First-principles data

Compound & Space group & Case & Theory & Remark & net spin moment [μB per atom] \\
\hline
AlMo2Mn & F-43m & - & PBEsol+SOC & not the ground state & 0.5 \\
Mn2Au4Pd3 & C2/m & on the lattice of Mn2Au4Cu3 & DFT (PBEsol) & - & 0.9 \\
Na2MnSnSe4 & I-4 & +2.4% strain applied along the [001] axis & DFT (r2SCAN) & - & 0.0 \\
Nb2MnAu9 & P4/mmm & - & DFT (r2SCAN) & - & 0.8 \\
W2VSe4Te2 & P3m1 & - & rev-vdW-DF2 & - & 0.1 \\
La2NiHfO6 & R-3 & - & r²SCAN+rVV10 & not the ground state & 0.2 \\
Ca2MnO3 & Immm & - & OFR2 & - & 0.0 \\
MgMnAu2 & Fm-3m & - & TM & - & 1.0 \\